Simulation summary

CsRbC2O4 (Pnma) by r²SCAN+rVV10 => shear modulus G 10 GPa, E 28 GPa
trigonal NaHf6N7 (P-3m1, No. 164) by r²SCAN+rVV10 => theoretical density 11.76 g/cc, E_coh per atom 7.11 eV/atom, density of states at the Fermi level 0.173 per eV per atom